First-principles data

Within PBE0, tetragonal AsLuO₈VY in I4̄m2 (remark: doubtful: it includes the strain energy of another functional's geometry) is found to have an energy of mixing from Y2VAsO8 and Lu2VAsO8 in the I-4m2 structure of 5.086 meV/atom.